Within RPBE//rev-vdW-DF2, the reaction 1/2 [CoCl2]2(g) + 3 SiH4(g) → CoSi2(s) + SiCl2(g) + 6 H2(g) (remark: this method missed its lab check, putting depositions too far uphill) is found to have a ΔE_rxn (electronic) of -1.74 eV, a Gibbs reaction energy at 200 °C, all gases at 1 bar each of -3.61 eV, a Gibbs reaction energy at 300 °C, all gases at 1 bar each of -3.96 eV and a Gibbs reaction energy at 400 °C, all gases at 1 bar each of -4.32 eV.
Within r²SCAN+rVV10, Ruddlesden-Popper Sr3Ti2O7 with 1 Al for Ti and 1 Nb for Ti in 2 formula units (lowest arrangement found, stress-free, space group Amm2, the ideal Ruddlesden-Popper cell's axes a ≤ b) (remark: this method missed its lab check) is found to have a frequency of the a-polarised soft phonon of 153 cm⁻¹, a b-axis soft-mode frequency of 153 cm⁻¹, a soft-mode wavenumber along c of 197 cm⁻¹, a Δε_soft/ε_ion along a of 0.29, a soft-mode share of the b-axis lattice permittivity of 0.29 and a fractional soft-mode contribution to ε_ion along c of 0.30.
rock-salt Al0.75Sc0.25N co-doped with 2.08 at.% Ca and 2.08 at.% Zr (cation basis) (no applied stress, one SQS realization with cell contents Al34Sc12ZrCaN48) was studied in r²SCAN+rVV10, where its effective coordination number of aluminum equals 5.8, its average bond length of Al equals 2.066 Å, its effective coordination number of scandium equals 5.9, its average bond length of Sc equals 2.161 Å, its effective coordination number of calcium equals 5.9 and its average bond length of Ca equals 2.231 Å.
Within RPBE, Th-segregated Ir(111)/Ti(0001) coincidence interface (1.02 nm² of interface per solute atom, supercell with 16:13 surface cells, rotation angle 13.9°, in-plane strains in Ti of 2.7% and 2.7%) (remark: the same calculation in r2SCAN missed its lab check; an idealized interface, with no sites tried inside the Ti; the interface's composition is only metastable; a lower structure may exist; the conductor would break within itself first) is found to have a Rice-Wang change in work of separation per solute atom, solute on the Ir fracture surface (negative if embrittling) of -3.07 eV.
the reaction Mo(NH2)Cl* + H* → Mo(NH2)* + HCl* on Mo/N-terminated β-Mo2N(001) was studied in harmonic transition-state theory on r²SCAN+rVV10//rev-vdW-DF2 (remark: the same calculation in rev-vdW-DF2 missed its lab check on barriers; the program warned about an electronic state; the saddle is only one stage's, and another may be higher; DFT didn't follow the whole path), where its log10 of the forward rate coefficient in s⁻¹ per surface site at 200 °C, for unit coverages of the reactants equals -20.3, its log10 of the forward rate coefficient in s⁻¹ per surface site at 300 °C, for unit coverages of the reactants equals -14.3 and its log10 of the forward rate coefficient in s⁻¹ per surface site at 400 °C, for unit coverages of the reactants equals -10.1.
A vacancy of In in InGaZnO4 [P2/m] (Ga and Zn ordered in rows, charge -1, spin 1, on the In site with 6 O at a mean 2.19 Å, about C2h symmetry, nucleus: Ga with 5 O at 1.87 to 2.17 Å, 3.7 Å from the atom with the most spin, mean of 4 alike) was studied in r²SCAN on HSE06 geometries (remark: this charge is never the stable one; the isotropic part lacks core polarization; in a test radical the isotropic part was over 25% off the all-electron value), where its isotropic hyperfine parameter a(⁶⁹Ga) equals -3.39 MHz and its axial hyperfine coupling constant b of ⁶⁹Ga (with A∥ = a + 2b) equals 0.17 MHz.
an excess Cu atom in non-crystalline As2Se3 (net charge 0, mean of the cells) was studied in r²SCAN+rVV10 on r²SCAN geometries (remark: not checked against measurements; a learned potential made the glass; charge or spin leaves the guest in some cells; the guest binds to a flaw of the glass in some cells), where its migration barrier over 10 Å from the lowest-energy site equals 0.79 eV.
Within r2SCAN, N_O in cubic In2O3 (q = 0, point group C1) is found to have a mean separation of the defect's nitrogen atom from 3 neighbouring indium atoms of 2.171 Å and a total magnetic moment (spin contribution) of 1 Bohr magnetons.
Ge-substituted Pca2₁ ZrO2, 6.25% of cation sites ((001) thin film, in-plane biaxial strain -2%, one Zr30Ge2O64 quasirandom supercell, homogeneous ferroelectric switching along the polar/spacer layer-exchange path) was studied in PBEsol (remark: the same calculation in r2SCAN+rVV10 missed its lab check; real films switch at far lower fields), where its intrinsic Ec from the steepest slope of the path (forward) equals 6.7 MV/cm and its ideal coercive field from the steepest point of the switching energy profile, backward equals 6.7 MV/cm.
Within HSE06-D3(BJ)//r²SCAN+rVV10, the reaction [C6H4N3]* + Ru(EtCp)2 → EtCp* + [C6H4N3]Ru(EtCp) (Ru(EtCp)2 = bis(ethylcyclopentadienyl)ruthenium) at a full inhibitor layer of benzotriazole (bound by benzotriazole + OH* → C6H4N3* + H2O; 2.1 per nm²), less one molecule per cell, on amorphous SiO2 surface with an OH density of 4.1 nm⁻² (1.45 nm² supercell) (remark: not checked against measurements; one patch of a glass that a learned potential made; the reference layer relaxed to a lower form; the slab has a lower form) is found to have an energy of the adsorbed products relative to the separated reactants of 1.84 eV.
missing oxygen atom in amorphous In-Ga-Zn oxide with In, Ga and Zn in the atomic ratio 1:1:2 (N = 162 atoms, sample 8) was studied in DD-PBE0 + transition-state theory with r²SCAN prefactors (remark: a learned potential made the glass; not checked against measurements; corrected for the glass's own relaxation), where its log D (base 10, D in cm²/s) for the +2 charge state at 100 °C equals -16.4, its log D (base 10, D in cm²/s) for the +2 charge state at 200 °C equals -13.3, its log D (base 10, D in cm²/s) for the +2 charge state at 300 °C equals -11.3 and its log D (base 10, D in cm²/s) for the +2 charge state at 400 °C equals -10.0.
wurtzite-type GaN with scandium substituted on 25% of the cation sites ((0001) film, equibiaxial strain 0%, one SQS realization, cell contents Ga36Sc12N48) was studied in r²SCAN+rVV10, where its mean Born effective charge of Ga, ⊥ c equals 2.69 e, its average Born effective charge of Ga, ∥ c equals 2.79 e, its mean Born effective charge of Sc, ⊥ c equals 3.02 e, its average Born effective charge of Sc, ∥ c equals 3.30 e, its mean Born effective charge of N, ⊥ c equals -2.77 e and its average Born effective charge of N, ∥ c equals -2.92 e.
the transition state of the gas-phase ligand exchange SiH3N(CH3)2 + Zn(C2H5)2 → SiH2(CH2CH3)(N(CH3)2) + ZnH(C2H5) (on the singlet potential energy surface) was studied in ωB97X-D3(BJ), where its abs(ν_imag) equals 391 cm⁻¹, its internuclear distance R(N–Zn) of the additional bond between the two reactant fragments equals 2.10 Å, its N-Zn Mayer bond order (extra bond between the reactants) equals 0.37, its internuclear distance R(Si–Zn) of the additional bond between the two reactant fragments equals 2.46 Å, its Si-Zn Mayer bond order (extra bond between the reactants) equals 0.27 and its Hirshfeld charge of the first reactant fragment equals -0.08 e.
the reaction CoH(PF3)4* → CoH(PF3)3* + PF3* on Co/Si-terminated CoSi(100) was studied in rev-vdW-DF2 (remark: this method puts whole depositions too far uphill), where its ΔrE for separately adsorbed species equals -2.57 eV.
one vanadium atom on free-standing graphene with a six-atom hole (one ring) whose 6 rim atoms are replaced by oxygen was studied in RPBE on r²SCAN+rVV10 geometries (remark: the same calculation in r2SCAN+rVV10 missed its lab check), where its E_ads at the most favorable site, referenced to the isolated atom, positive for binding equals 2.59 eV and its most favorable site energy, adatom on the perfect sheet as reference equals -1.93 eV.
An O atom (bonded to 2 In and 2 Zn; 3.73 Å from the defect) at interstitial H (charge -1; as a hydroxyl; nearest metals In at 2.7 Å, In at 2.8 Å, In at 2.9 Å, Ga at 2.9 Å and Zn at 3.1 Å) in amorphous oxide with a metal composition of In:Ga:Zn = 3:1:1 was studied in LAK on r²SCAN geometries (remark: such values missed their lab check; a learned potential made the glass; it may ionize in a larger cell; metals trap two of the electrons, and in HSE06 such forms are almost never as stable as charge +1; includes a lasting rearrangement of the glass), where its ¹⁷O NMR quadrupolar coupling parameter C_Q equals 2.55 MHz.
The reaction PH3(g) → PH2* + H* (dissociative adsorption) at the two atoms of one dimer (bare Ge and bare Ge) on clean Si0.5Ge0.5(001)-(2×1) surface, pseudomorphically strained to Si (−2.0% strain) (2.36 nm² surface cell) was studied in HSE06-D3(BJ)//r²SCAN+rVV10 (remark: not checked against measurements; one random arrangement of the alloy; the adsorbed state is at another site), where its adsorption energy before reaction, E(adsorbed) − E(separated) equals -1.47 eV.
Within harmonic transition-state theory on optB88-vdW//rev-vdW-DF2, the Langmuir–Hinshelwood step NH3* + F* → NH2* + HF* on the (110) surface of Mo precovered with 10.7 F per nm² (surface cell area 1.12 nm²) (remark: the same calculation in rev-vdW-DF2 missed its lab check on clean surfaces' barriers; an adsorbed state may be short-lived; the layer has a lower arrangement that the search missed; the layer rearranges into a higher form than its reference, and a lower one may exist) is found to have a log10 of the reverse rate coefficient in s⁻¹ per surface site at 300 °C, for unit coverages of the reacting species of 9.9.
CaTiO3 perovskite (coherent (001) film in the Pm phase at -3% in-plane strain, pseudocubic axes chosen so that a ≤ b) was studied in PBEsol (remark: not checked against measurements), where its lattice parameter along the a axis equals 3.690 Å, its unit-cell dimension b equals 3.690 Å, its length of lattice vector c equals 3.941 Å, its formula-unit volume equals 53.63 Å³, its average M–X–M angle between connected octahedra equals 151.9 ° and its max(abs(α − 90°), abs(β − 90°), abs(γ − 90°)) equals 1.0 °.
Within r²SCAN+rVV10, one Al atom on free-standing pristine monolayer WSe2 in the 1H phase, under 4% biaxial tension (at its adsorption site) (remark: this method missed its lab check) is found to have an atom–sheet distance, measured from the sheet's mid-plane of 3.37 Å.
Within HSE06-D3(BJ)//r²SCAN+rVV10 with a CCSD(T) cluster correction, the reaction Si2H6(g) → SiH3* + SiH3* (dissociative adsorption) at the two atoms of one dimer (bare Si and bare Si) on Si(001)-(2×1) with spectator H adatoms and a single C atom in the closest equivalent top-layer site without a direct bond to the reaction site (2.36 nm² surface cell) (remark: not checked against measurements) is found to have an adsorption energy before reaction, E(adsorbed) − E(separated) of -0.38 eV and a ΔE_rxn from the separated reactants to the product of -2.68 eV.
Within rev-vdW-DF2, (CH3)3CNH2/TaSi2(10-12) (Si-terminated) is found to have a change in zero-point vibrational energy (ZPVE) upon adsorption of 0.07 eV, a net Bader charge of the adsorbate of 0.01 e, a ΔΦ upon adsorption (1 adsorbate per 1.53 nm²) of -0.99 eV and a maximum harmonic vibrational wavenumber of the adsorbate of 3331 cm⁻¹.
hydrogen interstitial (H_i) in a-In-Ga-Zn-O with In:Ga:Zn = 1:3:2 (N = 168 atoms, sample 5) was studied in HSE06 (remark: a learned potential made the glass; the activation energy is too high, to judge by measurements), where its Em (long-range, from the deepest site), q = +1 equals 1.49 eV.
Within optB88-vdW//rev-vdW-DF2, the splitting of adsorbed O2 into 2 adsorbed oxygen atoms on the rhodium (111) surface carrying 3.0 CH2CHCH2 species per square nanometer (surface cell area 1.01 nm²) (remark: the same calculation in rev-vdW-DF2 missed its lab check on clean surfaces' barriers; any barrier to entering the layer is left out) is found to have an apparent activation energy relative to the gas-phase reactant of -1.86 eV.
A surface O atom (bonded to 2 Hf, and to Cl of the adsorbate; 0.1 Å above the adsorbate-free surface's top heavy atom) beside reacted Cl2 (split into Cl (on O) and Cl (on Hf)) on clean (-111)-oriented monoclinic HfO2 surface (surface coverage 0.76 nm⁻²) was studied in r²SCAN on r²SCAN+rVV10 geometries (remark: other products may be lower), where its net Bader charge of the oxygen atom in the ground state equals -0.91 e.
the reaction 1/2 CoSi(s) + Si2Cl6(g) → 1/2 CoSi2(s) + 3/2 SiCl4(g) was studied in RPBE//rev-vdW-DF2 (remark: not checked against measurements), where its ΔE_rxn (electronic) equals -0.19 eV, its Gibbs reaction energy at 200 °C, all gases at 1 bar each equals -0.46 eV, its Gibbs reaction energy at 300 °C, all gases at 1 bar each equals -0.50 eV and its Gibbs reaction energy at 400 °C, all gases at 1 bar each equals -0.55 eV.
Within PBEsol, Be-substituted rocksalt MgO (1 Be_Mg per 16-f.u. cell) ((001) film clamped to the lattice of VN, space group Cm, pseudocubic axes a ≤ b) (remark: the same calculation in PBEsol on the r2SCAN+rVV10 structure missed its lab check) is found to have an electronic dielectric constant along a of 3.13, an optical dielectric constant along the b axis of 3.13 and a high-frequency relative permittivity parallel to the c axis of 3.23.
adsorbed TiI3 on Si/Ti-terminated Ti5Si3(0001) was studied in rev-vdW-DF2, where its change in zero-point vibrational energy (ZPVE) upon adsorption equals 0.02 eV, its net Bader charge of the adsorbate equals -0.38 e, its ΔΦ upon adsorption (1 adsorbate per 1.44 nm²) equals 0.17 eV and its maximum harmonic vibrational wavenumber of the adsorbate equals 209 cm⁻¹.
Within r²SCAN-D4//ωB97X-D3(BJ), the Ir⁺ + OH + 2e⁻ product channel in the electron ionization of gas-phase Ir(OH) (remark: not checked against measurements; a ground state's spin is unsure) is found to have a thermodynamic energy threshold E_thr at 0 K of 12.34 eV.
I-atom loss on electron ionization of gaseous MoI2 (products: MoI⁺ + I + 2 e⁻) was studied in CCSD(T)//ωB97X-D3(BJ) (remark: not checked against measurements; includes a large, rough spin-orbit shift), where its thermodynamic energy threshold E_thr at 0 K equals 10.32 eV.
The band of the torsion of CH3 bonded to Si (3 modes per cell) at the reacting site after the step O-H* + SiMe2(NMe2)2 → O-SiMe2(NMe2)* + HNMe2 on hydroxyl-covered (0001) face of alpha-Al2O3 with 15.3 bridged OH groups/nm² (cell area 1.4 nm²) was studied in rev-vdW-DF2 (remark: such values missed their lab check in r2SCAN+rVV10; the product may have lower forms; less sure, as it couples to atoms that were held), where its intensity-weighted mean harmonic frequency equals 335 cm⁻¹.
Within ωB97X-D3(BJ), gaseous MoCl2(PMe3)⁺ (quartet, cation of: dichloro(trimethylphosphine)molybdenum) is found to have a center–ligand internuclear distance R(Mo–Cl) of 2.220 Å, a R_Mo–P of 2.420 Å, an angle subtended at Mo by two Cl atoms of 125 ° and a Cl–Mo–P valence angle of 95 °.